DFT results

With r²SCAN, we obtain for GaRh2CaGe(100) (P4/nmm) (film 8.3 angstroms in thickness) a density of states within about 0.2 eV of the Fermi level of 0.428 states/eV per atom.
With HISS, we obtain for a (100) film of Sc4Ga2O (about 8 Å thick (on the ordered crystal's own axes), with Al for the outermost Sc) a density of states within about 0.2 eV of the Fermi level of 0.480 states/eV per atom.
With r2SCAN+SOC, we obtain for the (001) surface of Au2Ag (I4/mmm) (6.1 Å film) a density of states within about 0.2 eV of the Fermi level of 0.302 states/eV per atom.
Calculations on SnLa4Se3(100) (I4/mmm) (film 15.4 angstroms in thickness) with PBEsol yield a density of states within about 0.2 eV of the Fermi level of 0.481 states/eV per atom.
With HSE06+D3(BJ), we obtain for a nanosheet of Mo2TaS6 (Cm) (1-layer) a density of states within about 0.2 eV of the Fermi level of 0.197 states/eV per atom.
Calculations on the (001) surface of RuRhTe4 (P21/c) (12.8 Å film) with vdW-DF3-opt1 yield a density of states within about 0.2 eV of the Fermi level of 0.478 states/eV per atom.
With HSE06, we obtain for NiCoIr2(100) (I-4m2) (film 7.2 angstroms in thickness) a density of states within about 0.2 eV of the Fermi level of 0.434 states/eV per atom, a spin polarisation near the Fermi level of -5.91 % and a largest spin moment on one atom of 2.229 μB.
Calculations on SnLa3Sb2 (Immm) with r²SCAN yield a density of states within about 0.2 eV of the Fermi level of 0.567 states/eV per atom.
With PBEsol, we obtain for MnAsSe(001) (P2_1/c) (film 5.3 angstroms in thickness) a density of states within about 0.2 eV of the Fermi level of 0.606 states/eV per atom, a spin polarisation near the Fermi level of 4.63 % and a largest spin moment on one atom of 2.038 μB.
Calculations on MoWC(10-10) (P-3m1) (film 7.9 angstroms in thickness) with r2SCAN+SOC yield a density of states within about 0.2 eV of the Fermi level of 0.617 states/eV per atom.
Calculations on Cu3Au5(110) (P4/mmm) (film 4.0 angstroms in thickness) with AM05 yield a density of states within about 0.2 eV of the Fermi level of 0.293 states/eV per atom.
With HSE06, we obtain for BaGa2Si2 (Cmcm) a density of states within about 0.2 eV of the Fermi level of 0.108 states/eV per atom.